First-principles data

| formula | symmetry | system | functional | remark | result |
|---|---|---|---|---|---|
| rutile GeO2:Cl (P42/mnm) with Cl_O on 2.08% of O sites, 1.5×10²¹ cm⁻³ | - | neutral dopants in a periodic supercell, undoped r2SCAN lattice parameters, without SOC | HSE06 on r2SCAN geometries | this method missed its lab check | calculated doping-induced change in the separation of the host-like conduction and valence band edges -0.151 eV |
| Si(100)-(2×1), with one H on each dimer atom | - | band of the C-C stretch of CH bonded to two C and Hf (mixed with the bend of CH bonded to two C and Hf; C-C stretch of CH3 bonded to C; the highest in wavenumber of 3 such; 2 modes per cell) at the reacting site after the step Si-H* + Hf(MeCp)2Me(OMe) → Si-Hf(MeCp)2(OMe)* + CH4, 1.2 nm² cell | PBEsol | not checked against measurements; the product may have lower forms | out-of-plane IR intensity per cell 7.8 km/mol |
| rhombohedral BaO3Ti | R3m, no. 160 | interstitial palladium (Pd_{i}) | r2SCAN with HSE06 band edges | a lower state may be missing; a further charge may be stable | maximum stable charge state, q_max 4 e; q_min (lowest stable charge state) 0.00 e |
| O vacancy with 2 N in place of 2 O beside it near the interface of orthorhombic Hf0.5Zr0.5O2(100) on amorphous Al2O3 | - | at a depth of 0.0 Å in amorphous Al2O3 from interface 1 | HISS | one site in one model; a metastable level in HSE06; the defect moves or rebonds away from this site; includes a wider rearrangement of the stack; the same calculation in HSE06 missed its lab check | (+1/0) charge transition level above the VBM of orthorhombic Hf0.5Zr0.5O2 3.49 eV |
| tetragonal (P42/nmc) Hf0.5Zr0.5O2 co-doped with Gd on 6.25% and Ti on 3.12% of the cation sites, with compensating vacancies on 1.56% of the O sites | - | 0 GPa, Zr15Hf14Gd2TiO63 quasirandom supercell, single configuration | r2SCAN+rVV10 | - | density 8.130 g/cm³; effective polar-mode frequency 220 1/cm |
| bare Co(0001) | - | recoil ejection of Co from the surface, kick 50° from the outward normal at a random open azimuth to the Co atom, which has 9 Co-Co bonds to the surface and is outermost, 0.63 nm² cell at 0 K, one trajectory after a recoil of 8.514 eV | r2SCAN molecular dynamics | - | magnetisation integrated within the Co's atomic spheres at t = 117.78 fs 2.51 Bohr magnetons; magnetisation integrated within the Co's atomic spheres at t = 148.63 fs 2.53 Bohr magnetons; magnetisation integrated within the Co's atomic spheres at t = 194.07 fs 2.50 Bohr magnetons |
| amorphous In-Ga-Zn oxide (In:Ga:Zn = 3:1:2) | - | O atom (bonded to 4 In; 2.69 Å from the defect) at interstitial H (charge -1; as H on metal; nearest metals Zn at 1.7 Å, In at 1.9 Å, In at 2.2 Å, In at 2.8 Å and In at 3.2 Å) | HSE06 on r2SCAN geometries | such values missed their lab check; a learned potential made the glass; usually not the lowest form at this charge | ¹⁷O QCC (C_Q) 3.95 MHz |
| amorphous Ga2O3 | - | H atom (neighbours Ga at 1.66 Å (which has 4 O), Ga at 1.89 Å (4 O); nearest O at 2.37 and 2.38 Å) at interstitial H (charge -1; as H on metal; nearest metals Ga at 1.7 Å, Ga at 1.9 Å, Ga at 2.8 Å, Ga at 3.2 Å and Ga at 3.3 Å) | r2SCAN | such values missed their lab check, which had only other elements; a learned potential made the glass; usually not the lowest form at this charge | ²H QCC (C_Q) 0.042 MHz; EFG asymmetry parameter η 0.67 |
| Cl-terminated Si0.5Ge0.5(100)-(2×1) with one Cl per dimer atom | - | etch step (*Si)2SiCl2 + HCl(g) → (*Si)SiCl3 + *SiH (HCl breaking the Si-Si back bond; once the site has reacted with 1 HCl), Si site with initial bond lengths Si–Cl 2.06 and 2.07 Å, Si–Si 2.36 and 2.38 Å, cleavage of the 2.38 Å bond, 1.22 nm² surface cell | rev-vdW-DF2//r2SCAN+rVV10 | not checked against measurements; includes the strain of a crowded layer; one random arrangement of the alloy | adsorption energy E_ads before reaction (negative = exothermic) -0.17 eV; energy of reaction from isolated reactants to product at the most favorable site sampled -0.64 eV |
| hydrogenated amorphous silicon carbonitride (SiCN:H) with 21% H (modelled as Si46N32C26H28) | - | one NH3 molecule, at one cell's bottleneck, in a ring of 10 Si, 6 C and 4 N atoms, centred 1.79 Å from the nearest atom of the undisturbed glass, closest contact H to N 1.85 Å | PBE0-D3(BJ) on r2SCAN+rVV10 geometries | not checked against measurements; the glass is a bond-switching model; for the intact gas, which may also react with the glass; counted from a lower form of the glass | overall diffusion barrier along the optimal minimum-energy path (MEP) through the glass, referenced to the lowest-energy site 2.22 eV |
| gaseous InMeI | - | name: iodo(methyl)indium | G0W0@ωB97X-D3(BJ)//ωB97X-D3(BJ) | not checked against measurements | ionization energy of occupied level 1, counted from the highest, degenerate levels grouped 7.7 eV; ionization energy of occupied level 2, counted from the highest, degenerate levels grouped 9.4 eV; ionization energy of occupied level 3, counted from the highest, degenerate levels grouped 9.5 eV; ionization energy of occupied level 4, counted from the highest, degenerate levels grouped 9.7 eV; ionization energy of occupied level 5, counted from the highest, degenerate levels grouped 10.4 eV; ionization energy of occupied level 6, counted from the highest, degenerate levels grouped 12.6 eV |
| diffusion of the pair of substitutional S and a vacancy on Si sites along the coincidence interface of C54 TiSi2(001) with Ru(0001) | - | matched at 1:3 surface cells, rotated by 29.9°, Ru strained by 2% and 1.4%, with a the shortest axis and c the longest | r2SCAN | this method missed its lab check; an idealized interface | barrier height for diffusive migration along [110] 0.44 eV; migration barrier in the plane, perpendicular to [110] 0.44 eV; migration barrier along the easiest direction, referenced to bulk -0.45 eV; migration barrier in the easiest direction minus the bulk's, plus the segregation energy -0.76 eV |